DFT results

Q: What does r2SCAN+rVV10 give for Ag2GaAlTe4 in I-4?
A: The me* (∥ ab) is 0.13 m_e and the electron effective mass along c is 0.13 m_e.

Task: estimate the r²SCAN result for Li₄Ba₂SrP₄ in No. 71.
Answer: electron effective mass along [010] 0.23 m_e, electron effective mass along [100] 1.0 m_e and electron effective mass along c 40 m_e